ferroelectric orthorhombic phase of ZrO₂ with 6.25% Ce on cation sites, the dopants filling neighbouring cation layers perpendicular to [010] one after another, Zr₃₀Ce₂O₆₄ cell at zero stress, coherent polarization reversal via the tetragonal structure by HSE06 on r2SCAN+rVV10 geometries (remark: not checked against measurements) => switching barrier 32.6 meV per formula unit
polar orthorhombic (Pca21) ZrO2 with Sr on 3.12% of the cation sites and compensating vacancies on 1.56% of the O sites, (001) film at -1% biaxial strain, one quasi-random Zr31SrO63 cell, lowest unconstrained path found for polarization reversal in 32 formula units by r²SCAN (remark: not checked against measurements) => switching barrier 28.4 meV per formula unit
Pca2₁ Hf₀.₅Zr₀.₅O₂ with 6.25% V on cation sites and 3.12% N on anion sites, σ = 0, one Hf₁₅Zr₁₅V₂O₆₂N₂ SQS supercell, coherent polarization reversal with polar/spacer layer exchange by HSE06 on r2SCAN+rVV10 geometries (remark: not checked against measurements; may be too low, as this method's own top may lie elsewhere; another path to the same state is lower) => switching barrier 31.4 meV per formula unit
wurtzite GaN with Ca on 16.7% of the cation sites and Ge on 16.7% of the cation sites, stress-free, one quasi-random Ga32Ca8Ge8N48 cell, uniform polarization reversal through the layered hexagonal structure by r²SCAN (remark: not checked against measurements) => switching barrier 402.3 meV per formula unit, energy of the reversed state relative to the start, with the dopants left in place -1.3 meV per formula unit, spontaneous polarization (half the charge switched along c) 124.7 μC/cm²